* NaSn6Ge24WTe32 (R3m), (11-20) surface: r²SCAN+rVV10 (remark: perhaps lowered by a distortion) surface energy 0.44 J/m²